When a freestanding 1.09-nm-thick (112)-oriented thin film of NbP (niobium monophosphide) (I4_1md) (10 atomic planes, different top and bottom terminations (top: Nb), ordered array of 3.4 H adatoms per nm² on the upper surface) is calculated with r2SCAN (remark: not checked against measurements; magnetic here, unlike the bulk, perhaps spuriously), the adsorption energy per H atom (against ½ H2, negative if bound, without zero-point energy) is -0.89 eV.